Within DFT (r2SCAN), Bi substituting for Te (next to 1 Hg and 3 Zn) in BeHg3Zn2Te6 (space group Cm) (1 in 18) is found to have a unit-cell edge length a of 16.38 Å, a unit-cell parameter b of 4.381 Å, a cell length c of 10.73 Å, an average distance from the dopant site to its 4 nearest neighbors of 2.680 Å and a volume change per atom of 0.200 %. Within hybrid DFT (HSE06), a phosphorus atom occupying an arsenic lattice site in tilasite (CaMgAsO₄F) (1 out of 4) is found to have a unit-cell edge length a of 6.680 Å, a unit-cell parameter b of 8.895 Å, a cell length c of 7.081 Å, an average distance from the dopant site to its 4 nearest neighbors of 1.547 Å and a volume change per atom of -1.591 %. Within DFT (r2SCAN), a lead atom occupying a gallium lattice site in hexagonal Sr₅Ga₂Al₃Sn (space group P6̄m2, No. 187) (1 out of 6) is found to have a unit-cell edge length a of 5.780 Å, a cell length c of 10.80 Å, an average distance from the dopant site to its 3 nearest neighbors of 2.907 Å and a volume change per atom of 1.286 %. Within DFT (r2SCAN), an oxygen atom occupying a bromine lattice site in a sheet of scandium bromide (1 out of 24) is found to have a unit-cell edge length a of 6.676 Å, a vertical height h between the lowest and highest atoms of 3.345 Å, an average distance from the dopant site to its 2 nearest neighbors of 1.862 Å and a per-atom area change ΔA/A_0 of -2.362 %. Within DFT (r2SCAN), a tin atom occupying a zirconium lattice site (site 4 of 4) in monoclinic Zr₄VCN₄ (space group Cm, No. 8) (1 out of 12) is found to have a unit-cell edge length a of 5.580 Å, a unit-cell parameter b of 3.221 Å, a cell length c of 13.06 Å, an average distance from the dopant site to its 6 nearest neighbors of 2.264 Å and a volume change per atom of 0.812 %. Within hybrid DFT (HSE06), tetragonal MgZn₂Se₃ (space group I4̄m2, No. 119) is found to have a unit-cell edge length a of 4.085 Å, a cell length c of 17.41 Å, a volumetric mass density of 4.481 g/cc, an average nearest-neighbor distance ⟨d_NN⟩ of 2.492 Å and a shortest nearest-neighbor distance of 2.478 Å. A vanadium atom occupying a tantalum lattice site (site 3 of 3) in trigonal Ta₅Mo₄ (space group P3̄m1, No. 164) (1 out of 20) was studied in DFT (r2SCAN), where its unit-cell edge length a equals 4.554 Å, its cell length c equals 8.356 Å, its average distance from the dopant site to its 14 nearest neighbors equals 2.956 Å and its volume change per atom equals -0.688 %. Within r2SCAN+rVV10, a gallium atom occupying a manganese lattice site in trigonal manganese ditelluride (space group P3̄m1, No. 164) (1 out of 9) is found to have a unit-cell edge length a of 3.926 Å, a cell length c of 5.939 Å, an average distance from the dopant site to its 6 nearest neighbors of 2.785 Å and a volume change per atom of 0.611 %. Within DFT (r2SCAN), Mo substituting for Hf (8-fold site) in Hf5Si3 (space group P-31m) (1 in 30) is found to have a unit-cell edge length a of 7.846 Å, a cell length c of 5.455 Å, an average distance from the dopant site to its 8 nearest neighbors of 2.708 Å and a volume change per atom of -0.868 %. Within DFT (r2SCAN), a germanium atom occupying a silicon lattice site (site 3 of 3) in monoclinic Ca₄Au₅Si₃ (space group Cm, No. 8) (1 out of 9) is found to have a unit-cell edge length a of 10.54 Å, a unit-cell parameter b of 4.461 Å, a cell length c of 10.59 Å, an average distance from the dopant site to its 4 nearest neighbors of 2.674 Å and a volume change per atom of 0.408 %. Within DFT (PBEsol), Mn substituting for Ni in HfPtNi4 (space group F-43m) (1 in 16) is found to have a unit-cell edge length a of 6.691 Å, an average distance from the dopant site to its 6 nearest neighbors of 2.352 Å and a volume change per atom of 0.730 %. Li substituting for Pd in Ba4Pd3 (space group I-43d) (1 in 12) was studied in DFT (r2SCAN), where its unit-cell edge length a equals 9.882 Å, its average distance from the dopant site to its 4 nearest neighbors equals 3.412 Å and its volume change per atom equals 2.315 %.